| Formula | Symmetry | System | Method | Remark | Log10 of the permeability in atoms/(m s) (100 °C) | Log10 of the permeability in atoms/(m s) (400 °C) | Log10 of the permeability in atoms/(m s) (800 °C) |
|---|---|---|---|---|---|---|---|
| Ti₅Si₃ | P6₃/mcm, #193 | diffusion of interstitial S, along the fastest direction [001], p(S₂) = 1 bar, assuming a dilute solution and no compound formation | PBEsol + harmonic transition-state theory on rescaled r2SCAN geometries and vibrations | not checked against measurements; a lower path may have been missed; beyond the dilute limit, so only a formal value | 26.1 | 21.8 | 19.9 |
| MoP | P-6m2, #187 | diffusion of interstitial O, along the fastest axis, almost isotropic, H₂O and H₂ partial pressures of 1 bar each, dilute-solution approximation, compound formation neglected | r2SCAN+rVV10 + harmonic transition-state theory on rescaled r2SCAN geometries and vibrations | not checked against measurements | -44.5 | -15.3 | -1.7 |
| MoSi2 | I4/mmm | B migration by the interstitial mechanism, in the fastest direction, along [001], under 1 bar each of B2H6 and H2, as if the solution stayed dilute and no compound formed | RPBE + harmonic transition-state theory on rescaled r2SCAN geometries and vibrations | not checked against measurements | -26.6 | -2.4 | 9.0 |
| NiSi₂ | Fm-3m, #225 | diffusion of interstitial N, NH₃ and H₂ partial pressures of 1 bar each, dilute-solution approximation, compound formation neglected | PBEsol + harmonic transition-state theory on rescaled r2SCAN geometries and vibrations | not checked against measurements | -10.5 | 5.3 | 12.6 |